Simulation summary

crystal  case  method  remark  log10 D0 (cm²/s), q = +1, 100–400 °C
H_i in a-In-Ga-Zn-O (In:Ga:Zn = 1:4:1)  174-atom sample no. 5  DD-PBE0 + transition-state theory with r²SCAN prefactors  a learned potential made the glass; the activation energy is too high, to judge by measurements  -0.6